Simulation summary

- SiO2(101) surface (α-cristobalite) bearing 4.9 OH/nm² as single silanols, reaction O-H* + TaCl5 → O-TaCl4* + HCl (first ligand exchange), 1.63 nm² surface cell: RPBE//r2SCAN+rVV10 (remark: not checked against measurements) adsorption energy before reaction (negative if bound) 0.19 eV, reaction energy (from the separated reactants to the separated products) 0.04 eV, reaction energy (from the separated reactants to the separated products, at the best site found) 0.38 eV, reaction energy (from the separated reactants to the adsorbed products, before desorption) 0.30 eV, desorption energy of the gaseous product -0.27 eV
- dimerized silicon (100)-(2×1) whose dimers each carry one hydrogen atom and one NH2 group, the latter always on the same side of the row, reaction N-H* + Si2Cl6 → N-Si(SiCl3)Cl2* + HCl (first ligand exchange; SiCl3 = trichlorosilyl), 1.18 nm² supercell: r2SCAN+rVV10 (remark: not checked against measurements) adsorption energy before reaction (negative if bound) -0.66 eV, reaction energy (from the separated reactants to the separated products) -0.23 eV, reaction energy (from the separated reactants to the adsorbed products, before desorption) -1.03 eV, desorption energy of the gaseous product 0.80 eV
- clean Si(001)-(2×1), reaction Si2H6(g) → Si2H5* + H* (dissociative adsorption; Si2H5 goes to the Ge atom and H to the Si atom) at the two atoms of one dimer (bare Si and bare Ge), 2.36 nm² surface cell: r2SCAN+rVV10 (remark: not checked against measurements) adsorption energy before reaction (negative if bound) -0.69 eV, reaction energy (from the separated reactants to the product) -2.23 eV
- 4H-SiC(0001) with a monolayer of H (one on each outermost Si atom), etch step (*C)2SiF2 + HF(g) → (*C)SiF3 + *CH (HF breaking the Si-C back bond; once the site has reacted with 1 HF), 0.98 nm² surface cell: rev-vdW-DF2//r2SCAN+rVV10 (remark: not checked against measurements; on the hexagonally stacked one of this polytype's two terraces) adsorption energy before reaction (negative if bound) -0.19 eV